Simulation summary

Task: estimate the r2SCAN result for NiAlCr4S8 (F-43m).
Answer: n(Ni 3d) per atom summed over filled states 8.7, occupied Ni 3d band center relative to the valence band maximum -1.51 eV, n(Al 3p) per atom summed over filled states 1.6, n(Cr 3d) per atom summed over filled states 4.7, occupied Cr 3d band center relative to the valence band maximum -2.58 eV and n(S 3p) per atom summed over filled states 4.7

Q: What does r2SCAN give for Zr7Ir2Te2 (Imm2)?
A: The n(Zr 4d) per atom summed over filled states is 3.1, the DOS-weighted average of E − E_F over occupied Zr 4d states is -2.13 eV, the n(Ir 5d) per atom summed over filled states is 7.8, the DOS-weighted average of E − E_F over occupied Ir 5d states is -3.49 eV, the n(Te 5s) per atom summed over filled states is 1.6 and the DOS-weighted average of E − E_F over occupied Te 5s states is -12.90 eV.

Q: What does r2SCAN give for K2ZrV2O8 (P-3)?
A: The n(O 2p) per atom summed over filled states is 4.9 and the occupied O 2p band center relative to the valence band maximum is -1.66 eV.

Task: estimate the r2SCAN result for MoRu4Al3 (P4/mmm).
Answer: n(Mo 4d) per atom summed over filled states 4.9, DOS-weighted average of E − E_F over occupied Mo 4d states -3.67 eV, n(Ru 4d) per atom summed over filled states 7.5, DOS-weighted average of E − E_F over occupied Ru 4d states -2.52 eV, n(Al 3p) per atom summed over filled states 2.0 and DOS-weighted average of E − E_F over occupied Al 3p states -3.75 eV

Q: What does r2SCAN give for SrCaRu2Si2 (P4mm)?
A: The n(Ru 4d) per atom summed over filled states is 7.7, the DOS-weighted average of E − E_F over occupied Ru 4d states is -2.41 eV, the n(Si 3p) per atom summed over filled states is 3.1 and the DOS-weighted average of E − E_F over occupied Si 3p states is -3.09 eV.

Q: What does r2SCAN give for Sr2Fe2Ge2N (C2/m)?
A: The n(N 2p) per atom summed over filled states is 4.4 and the DOS-weighted average of E − E_F over occupied N 2p states is -3.91 eV.

Task: estimate the r2SCAN+rVV10 result for KTlSiS3 (C2/m).
Answer: n(K 3p) per atom summed over filled states 6.0, occupied K 3p band center relative to the valence band maximum -13.21 eV, n(Tl 6s) per atom summed over filled states 1.9, occupied Tl 6s band center relative to the valence band maximum -3.79 eV, n(Tl 6p) per atom summed over filled states 0.9 and n(Si 3p) per atom summed over filled states 2.2

Q: What does r2SCAN+rVV10 give for C15H16O4S (P-1)?
A: The n(C 2p) per atom summed over filled states is 2.8, the occupied C 2p band center relative to the valence band maximum is -4.93 eV, the n(H 1s) per atom summed over filled states is 0.7, the occupied H 1s band center relative to the valence band maximum is -5.50 eV, the n(O 2p) per atom summed over filled states is 4.5 and the occupied O 2p band center relative to the valence band maximum is -4.52 eV.

Task: estimate the r2SCAN result for KNb3O6(TeO3)2 (Pbcm).
Answer: n(Te 5p) per atom summed over filled states 1.8, occupied Te 5p band center relative to the valence band maximum -3.99 eV, n(O 2p) per atom summed over filled states 4.9 and occupied O 2p band center relative to the valence band maximum -2.29 eV

Task: estimate the r2SCAN result for VMnCo2 (P4/mmm).
Answer: n(V 3d) per atom summed over filled states 3.9, DOS-weighted average of E − E_F over occupied V 3d states -2.38 eV, n(Mn 3d) per atom summed over filled states 5.8, DOS-weighted average of E − E_F over occupied Mn 3d states -2.48 eV, n(Co 3d) per atom summed over filled states 7.8 and DOS-weighted average of E − E_F over occupied Co 3d states -2.58 eV

Task: estimate the r2SCAN+rVV10 result for Rb3Ac2USe6 (C2/m).
Answer: n(U 5f) per atom summed over filled states 3.2, occupied U 5f band center relative to the valence band maximum -0.11 eV, n(Se 4p) per atom summed over filled states 4.8 and occupied Se 4p band center relative to the valence band maximum -3.14 eV

Task: estimate the r2SCAN result for SrPdGa2Si (Imm2).
Answer: n(Pd 4d) per atom summed over filled states 9.3, DOS-weighted average of E − E_F over occupied Pd 4d states -3.30 eV, n(Ga 4s) per atom summed over filled states 1.1, DOS-weighted average of E − E_F over occupied Ga 4s states -6.91 eV, n(Ga 4p) per atom summed over filled states 2.4 and DOS-weighted average of E − E_F over occupied Ga 4p states -3.31 eV

Task: estimate the r2SCAN result for TiV8W3 (P3m1).
Answer: n(Ti 3d) per atom summed over filled states 2.8, DOS-weighted average of E − E_F over occupied Ti 3d states -1.31 eV, n(V 3d) per atom summed over filled states 4.0, DOS-weighted average of E − E_F over occupied V 3d states -1.64 eV, n(W 5d) per atom summed over filled states 5.0 and DOS-weighted average of E − E_F over occupied W 5d states -2.14 eV

Task: estimate the r2SCAN result for As3P (Pmm2).
Answer: n(As 4s) per atom summed over filled states 1.8, DOS-weighted average of E − E_F over occupied As 4s states -11.17 eV, n(As 4p) per atom summed over filled states 3.2, DOS-weighted average of E − E_F over occupied As 4p states -4.31 eV, n(P 3p) per atom summed over filled states 3.3 and DOS-weighted average of E − E_F over occupied P 3p states -4.13 eV

Task: estimate the r2SCAN result for Pd3SbAs (C2/m).
Answer: n(As 4s) per atom summed over filled states 1.7, DOS-weighted average of E − E_F over occupied As 4s states -11.68 eV, n(As 4p) per atom summed over filled states 3.4 and DOS-weighted average of E − E_F over occupied As 4p states -4.38 eV

Task: estimate the r2SCAN result for La5Ir2Cu (I4/mcm).
Answer: n(Cu 3d) per atom summed over filled states 9.7 and DOS-weighted average of E − E_F over occupied Cu 3d states -2.74 eV

Q: What does r2SCAN give for MgAu2In (Pm)?
A: The n(Au 5d) per atom summed over filled states is 9.7, the DOS-weighted average of E − E_F over occupied Au 5d states is -5.00 eV, the n(In 5s) per atom summed over filled states is 1.4, the DOS-weighted average of E − E_F over occupied In 5s states is -5.75 eV, the n(In 5p) per atom summed over filled states is 2.5 and the DOS-weighted average of E − E_F over occupied In 5p states is -3.78 eV.

Q: What does r2SCAN give for Ca2LaGaN (P4/mmm)?
A: The n(La 5d) per atom summed over filled states is 2.0, the DOS-weighted average of E − E_F over occupied La 5d states is -1.56 eV, the n(La 4f) per atom summed over filled states is 0.2, the DOS-weighted average of E − E_F over occupied La 4f states is -1.32 eV, the n(Ga 4s) per atom summed over filled states is 1.5 and the DOS-weighted average of E − E_F over occupied Ga 4s states is -5.34 eV.

Task: estimate the r2SCAN+U result for CoP2O6 (C2/c).
Answer: n(Co 3d) per atom summed over filled states 7.2, occupied Co 3d band center relative to the valence band maximum -2.17 eV, n(P 3p) per atom summed over filled states 1.1, occupied P 3p band center relative to the valence band maximum -6.61 eV, n(O 2p) per atom summed over filled states 5.0 and occupied O 2p band center relative to the valence band maximum -4.03 eV

Task: estimate the r2SCAN result for Ca2LaAu3 (Cmmm).
Answer: n(La 5d) per atom summed over filled states 2.6, DOS-weighted average of E − E_F over occupied La 5d states -2.51 eV, n(La 4f) per atom summed over filled states 0.2, DOS-weighted average of E − E_F over occupied La 4f states -2.42 eV, n(Au 5d) per atom summed over filled states 9.7 and DOS-weighted average of E − E_F over occupied Au 5d states -4.79 eV

Q: What does r2SCAN give for NbCo5 (Cmmm)?
A: The n(Nb 4d) per atom summed over filled states is 4.4, the DOS-weighted average of E − E_F over occupied Nb 4d states is -3.42 eV, the n(Co 3d) per atom summed over filled states is 7.8 and the DOS-weighted average of E − E_F over occupied Co 3d states is -2.64 eV.

Q: What does r2SCAN give for CrNi2Pt8 (C2/m)?
A: The n(Cr 3d) per atom summed over filled states is 4.9, the DOS-weighted average of E − E_F over occupied Cr 3d states is -2.19 eV, the n(Ni 3d) per atom summed over filled states is 8.7, the DOS-weighted average of E − E_F over occupied Ni 3d states is -2.19 eV, the n(Pt 5d) per atom summed over filled states is 9.0 and the DOS-weighted average of E − E_F over occupied Pt 5d states is -3.59 eV.

Task: estimate the r2SCAN result for NaSn4(PO4)3 (R3c).
Answer: n(Sn 5s) per atom summed over filled states 1.6, occupied Sn 5s band center relative to the valence band maximum -3.31 eV, n(Sn 5p) per atom summed over filled states 1.1, occupied Sn 5p band center relative to the valence band maximum -2.95 eV, n(P 3p) per atom summed over filled states 1.0 and occupied P 3p band center relative to the valence band maximum -5.64 eV

Task: estimate the r2SCAN+U result for Rb3Ni2PaO6 (C2/m).
Answer: n(Pa 5f) per atom summed over filled states 1.6, occupied Pa 5f band center relative to the valence band maximum -1.65 eV, n(O 2p) per atom summed over filled states 5.0 and occupied O 2p band center relative to the valence band maximum -2.03 eV